Computed values

| Crystal | Case | Functional | Remark | Incident electron energy at maximum ionization cross section [eV] |
|---|---|---|---|---|
| gaseous SiCl(NMe2) | name: chloro(dimethylamido)silicon | binary-encounter-Bethe (BEB) theory on G0W0 levels//ωB97X-D3(BJ) | not checked against measurements | 68 |
| gaseous ZnCl(StBu) | name: (tert-butanethiolato)chlorozinc | binary-encounter-Bethe (BEB) theory on G0W0 levels//ωB97X-D3(BJ) | not checked against measurements | 72 |
| gaseous Sb(NHMe)3 | name: tris(methylamido)antimony | binary-encounter-Bethe (BEB) theory on G0W0 levels//ωB97X-D3(BJ) | not checked against measurements | 70 |
| gaseous SiMe(NC4H8) | name: methyl(pyrrolidino)silicon | binary-encounter-Bethe (BEB) theory on G0W0 levels//ωB97X-D3(BJ) | not checked against measurements | 68 |